- Ba3Sc2O6 (space group I4/mmm, tetragonal): G0W0@r2SCAN calculated excess of the least direct gap over the band gap by G0W0, before the exciton 0.00 eV
- Zr4N3 (space group R-3m): r2SCAN resistivity at 300 K of a square wire 8 nm wide in r2SCAN 62.9 μΩ cm
- calcia (space group Pm-3m, cubic), (211) slab: r2SCAN (remark: perhaps lowered by a distortion) surface energy 0.6 J/m² [expt.: CaO (Fm-3m): mean surface energy 1.31 J/m² (heat of solution)]
- Ti3Mn2Cd (space group P4/mmm, tetragonal): r2SCAN net moment 0.0 μB per atom